First-principles data

Cl-terminated Si0.5Ge0.5(100)-(2×1) (one Cl per dimer atom), surface Si atom (bonded to Si and 2 Ge, and to N of the adsorbate; 1.9 Å below the adsorbate-free surface's top heavy atom) beside reacted Hf(NMe2)4 (turned into C8H24ClHfN4 (with Cl from the slab, on Si)), adsorbate coverage of 0.82 per nm² by PBEsol ΔSCF on r²SCAN+rVV10 geometries (remark: its lab check passed, but had no case like this; one random arrangement of the alloy; other products may be lower; less sure, as electrons probably drifted into a level that the hole pulls down) -> Si 2p3/2 binding energy (referenced to the vacuum level of the adsorbate-free surface, calibrated to one measured line) 105.97 eV, Si 2p3/2 chemical shift referenced to the substrate's own Si 2p3/2 line 0.61 eV
β-phase Si3N4(0001) with F and NH densities of 6.0 and 6.0 per nm², surface Si atom (bonded to 3 N, and to C of the adsorbate; 1.2 Å below the adsorbate-free surface's top heavy atom) beside reacted HfCp2Me2 (split into C11H13FHf (with F from the slab, with no bond to the surface) and CH3 (on Si)), adsorbate coverage of 0.67 per nm² by PBEsol ΔSCF on r²SCAN+rVV10 geometries (remark: its lab check passed, but had no case like this; other products may be lower) -> Si 2p3/2 binding energy (referenced to the vacuum level of the adsorbate-free surface, calibrated to one measured line) 106.35 eV, Si 2p3/2 chemical shift referenced to the substrate's own Si 2p3/2 line -0.28 eV
Cl-terminated Si(111) (one Cl per top-layer Si atom), Si atom (in SiH3; bonded to 3 H, and to Si of the surface) of reacted Si2H6 (split into SiH3 (on Si) and ClH3Si (with Cl from the slab, with no bond to the surface)), adsorbate coverage of 0.87 per nm² by PBEsol ΔSCF on r²SCAN+rVV10 geometries (remark: its lab check passed, but had no case like this; other products may be lower) -> Si 2p3/2 binding energy (referenced to the vacuum level of the adsorbate-free surface, calibrated to one measured line) 105.14 eV, Si 2p3/2 chemical shift referenced to the substrate's own Si 2p3/2 line 0.00 eV
surface-hydroxylated m-HfO2(-111) (2.3 OH_t and 2.3 OH_br per nm²), Si atom (bonded to 2 H and N, and to 2 O of the surface) of intact adsorbed SiH3(NEt2), adsorbate coverage of 0.76 per nm² by HSE06 ΔSCF on r²SCAN+rVV10 geometries (remark: its lab check passed, but had no case like this) -> Si 2p3/2 binding energy (referenced to the vacuum level of the adsorbate-free surface, calibrated to one measured line) 106.31 eV